DFT results

the (110) AuAlS2 surface [No. 13] (6.3 Å film) was studied in r2SCAN meta-GGA, where its CBM depth below vacuum equals 4.14 eV. Within r2SCAN meta-GGA, the (10-10) PdNiGe surface [No. 189] (16.1 Å film) is found to have a work function φ of 4.64 eV. Neutral interstitial sulfur (S_i) in K2AgVS4 [No. 15] (32-atom cell, from the pure elements) was studied in DFT-LDA (remark: doubtful: it includes the strain energy of another functional's geometry), where its ΔEf equals 0.28 eV. Rh2NiZn3 [No. 164] was studied in MACE-MPA-0 (machine-learned potential), where its volume per atom equals 13.3 Å³ per atom. A freestanding sheet of ZrP2O6F2 [No. 164] (2 layers) was studied in DFT (PBEsol), where its IP equals 7.66 eV. A freestanding sheet of MnCr2O8 [No. 147] (1 layer) was studied in r2SCAN+rVV10, where its CBM depth below vacuum equals 7.15 eV. Within HISS, the (0001) Mg3YCu3 surface [No. 176] (10.9 Å film) is found to have a DOS within ~0.2 eV of EF of 0.417 states/eV per atom. Within mBEEF, the (001) MgHf2S4 surface [No. 12] (16.4 Å film) (remark: doubtful: it includes the strain energy of another functional's geometry) is found to have a surface energy γ of 1.48 J/m2. Within PET-OMat-S (machine-learned potential), a neutral vacant molybdenum site (Vac_Mo) (next to 2 Mo, 2 Nb and 4 Ti) in Ti2NbMo5 [No. 139] (32-atom cell, from the pure elements) is found to have a ΔEf of 2.60 eV. Within HISS, a (10-10) film of Na3Sr3Sb2Bi (about 14 Å thick (on the ordered crystal's own axes), with Ba for the outermost Sr) is found to have a theoretical bandgap of 1.01 eV. Within r2SCAN+SOC, the (010) Ca3Mg2Ga surface [No. 65] (16.1 Å film) is found to have a DOS within ~0.2 eV of EF of 0.635 states/eV per atom. Within DFT (PBEsol), the (100) orthorhombic BiF3 surface (16.3 Å film) is found to have a CBM depth below vacuum of 3.09 eV. Within r2SCAN+rVV10, neutral antisite nickel on the titanium sublattice (Ni_Ti) in HfTiMoNi [No. 216] (32-atom cell, from the pure elements) is found to have a ΔEf of 1.66 eV. A film with its surfaces parallel to the (0001) planes of Ni2Sn3 (about 12 Å thick) was studied in r2SCAN meta-GGA, where its work function φ equals 3.99 eV. Cd3Zn6Se3AsTe5 [Cm] (middle pair) was studied in r2SCAN+rVV10+SOC (remark: doubtful: it includes the strain energy of another functional's geometry), where its energy of the pair relative to the two isolated defects equals 0.030 eV. Within r2SCAN+D3(BJ), CaThBr6 [No. 51] is found to have a hole effective mass (harmonic mean over directions) of 1.036 m0, a polycrystalline shear modulus in the Voigt-Reuss-Hill approximation of 11.60 GPa, an aggregate Young's modulus Y (VRH) of 30.07 GPa and a ν_VRH of 0.296. A neutral vacant calcium site (Vac_Ca) in CaPdAu [No. 12] (36-atom cell) was studied in r2SCAN meta-GGA, where its average nearest-neighbor outward relaxation at the defect site equals -0.086 Å and its max. displacement of host atoms equals 0.737 Å. Na3LaCl6 [No. 148] was studied in r2SCAN+D3(BJ), where its volume per atom equals 27.6 Å³ per atom. A calcium substitutional on titanium (Ca_Ti) in ordered Zr0.5Ti0.5Se2 [No. 10] (1 in 4) was studied in OFR2, where its DOS within ~0.4 eV of EF equals 0.333 states/eV per atom. Within PET-MAD-S 1.6 (machine-learned potential), La2BiTe [No. 141] (remark: without LO-TO splitting) is found to have a highest phonon wavenumber at q = 0 (without LO–TO splitting) of 117 cm⁻¹. The (11-20) surface of Ag2Cu5 [R-3m] (6.7 Å film) was studied in EV93, where its work function φ equals 3.65 eV. Within DFT-LDA, Co3Ni [Pmmn] is found to have a DOS within ~0.2 eV of EF of 0.781 states/eV per atom, a spin polarization around the Fermi energy of -56.65 % and a maximum atom-resolved spin moment of 1.586 Bohr magnetons. Within LDA (VWN), a niobium substitutional on tungsten (Nb_W) in B2 W0.5Mo0.5 [No. 221] (25% Nb) is found to have a DOS within ~0.4 eV of EF of 0.525 states/eV per atom. VOF2 [No. 44] was studied in BEEF-vdW, where its maximum atom-resolved spin moment equals 1.044 Bohr magnetons.